DFT results

Calculations on an ordered monolayer of the carboxylic acid C12H25NO2 (R-COOH → RCOO* + H*, R = 11-aminoundecyl, H* on a surface anion) on bare wurtzite ZnO(10-10) (2.98 molecules per nm², 1 per cell) with rev-vdW-DF2 (remark: this kind of calculation missed its lab check) yield a film thickness from the topmost atom of the uncoated substrate to the topmost atom of the monolayer, ignoring hydrogen of 10.3 Å.

With rev-vdW-DF2, we obtain for an ordered monolayer of the alkyne C6H10 (C-H* + R-C≡CH → C-CH=CHR*, R = butyl) on diamond(111) with each outermost C atom bearing one H (4.56 molecules/nm², 1 per cell) (remark: this kind of calculation missed its lab check) a film thickness from the topmost atom of the uncoated substrate to the topmost atom of the monolayer, ignoring hydrogen of 6.9 Å.